Crystal  Space group  System  Method  Result
ZnBaF4  Cmc21  (010) surface, film thickness 7.3 Å  r2SCAN meta-GGA  average distance from each atom to its closest neighbor 2.096 Å; slab thickness between the outermost nuclei 5.471 Å; smallest interatomic separation 1.921 Å
Sn3ZnO4  I4mm  -  PBE+D3(BJ)+U  reciprocal of the direction-averaged inverse hole effective mass 1.090 m₀